a mean-field microkinetic model on RPBE//rev-vdW-DF2 (worse than guessing on published processes) predicts that TiAl thermal ALD (TiF4 → AlCl3 → H2) on Al-terminated gamma-TiAl(110) (doses: 10 Pa for 2 s then 100 Pa for 10 s then 100 Pa for 10 s, with 5 s purges) (remark: this model missed its lab check; saturation is unsure, as dense layers rebuild the surface; etching; that may be false, as this functional puts deposition too far uphill) has a net areal density of Al atoms added per cycle at 200 °C of -0.16 atoms/nm² and a net areal density of Ti atoms added per cycle at 200 °C of -0.16 atoms/nm². HSE06 gives Ge on the Si site in quartz (SiO2) (#154) (charge -1, spin 1/2, about C1 symmetry, nucleus: O with 1 Si at 1.59 Å and 1 Ge at 1.88 Å, 1.88 Å from the atom with the most spin, mean of 2 alike) (remark: a lower, rearranged state exists; the sign means little, as η is near 1) an eQV_zz/h at the ¹⁷O nucleus of -3.92 MHz and an asymmetry parameter η of 0.95.